Ta₂Sr₃O₇ in I4/mmm, tetragonal by DFT (PBEsol) → D_calc 7.41 g/cm3, DOS(EF) 0.20 per eV per atom
Ca₂BiO₆As in Cmc2₁, orthorhombic by r2SCAN+rVV10 → D_calc 5.29 g/cm3, energy relative to competing phases -31 meV atom⁻¹, energy of cohesion 5.05 eV/atom
ZnIr₄Sc₃ in P4/mmm, tetragonal by DFT (r2SCAN) → Ir d-projected density of states at the Fermi level 0.1956 per eV per Ir atom
Zr₅HfN₆ in P6₃/mcm, hexagonal by DFT (r2SCAN) → bulk modulus 260 GPa
orthorhombic Ni₃As₂O₈ by r2SCAN+DMFT at 600 K, paramagnetic → largest DMFT instantaneous local moment m_inst along the spin quantisation axis 1.91 Bohr magnetons, maximum single-axis long-lived local moment of the paramagnetic phase from DMFT 1.88 Bohr magnetons, calculated energy gap of the paramagnetic state from dynamical mean-field theory 4.4 eV
Au₃LaSr(010) in Cmcm, orthorhombic by DFT (r2SCAN) → surface energy σ 0.5 J m-2
RuGa2 in P4/mmm by DFT (r2SCAN) → D_calc 7.97 g/cm3, energy relative to competing phases 88 meV atom⁻¹, energy of cohesion 4.33 eV/atom, DOS(EF) 0.35 per eV per atom
In₈As₇P(331) in F4̄3m, cubic by DFT (r2SCAN) → surface energy σ 0.7 J m-2
SnMnSrS₄ in Fdd2, orthorhombic by r2SCAN+rVV10 → E_form -1.3 eV/atom
Fe₅B₃ in I4/mcm, tetragonal by DFT (r2SCAN) → r²SCAN-calculated μ_0M_s 1.86 T
MnCrB₃ in Cmcm, orthorhombic by DFT (r2SCAN) (remark: the magnetic order is undecided) → total magnetic moment per atom 0.0 μB per atom
Sc2SbO in Pmmn by DFT (r2SCAN) → mean atomic volume 18 Å³ per atom
MgK₂SiSe₄ in C2, monoclinic by HSEsol → mean atomic volume 30 Å³ per atom
MoTe₂O₇ in P2₁/c, monoclinic by DFT (r2SCAN) → shear modulus of elasticity 23 GPa, Young's modulus 55 GPa
K₂S₂ in P6̄2m, hexagonal by r2SCAN+rVV10 → total magnetic moment per atom 0.0 μB per atom
VZrI₆ in P3̄1m, trigonal by r2SCAN+D4 → E_form -1.0 eV/atom